Computed values

formula	space group	system	theory	mean surface energy [J/m²]	filled surface states above valence top [eV]	mean tensile surface stress averaged over directions [N/m]
AgMg2AlSe4	I-42m	(110) surface, ending in AgAlSe2 over Se and, on the other side, ending in Se over 2 Mg	r²SCAN+rVV10	0.61	0.12	0.4